| formula | space group | system | method | remark | vertical photoionization energy (electron release from charge 0) [eV] | vertical emission energy if radiative (hole capture at charge 0) [eV] |
|---|---|---|---|---|---|---|
| hafnium oxide (HfO2) | Pca2_1 | substitutional fluorine impurity at the oxygen site (FO), O site type: 3 × Hf at mean 2.10 Å, spin polarization 0 μB at q = +1 and 1 μB at q = 0 | DD-r²SCAN | one charge is never the lowest (negative U); such values missed their lab check | 2.13 | 4.74 |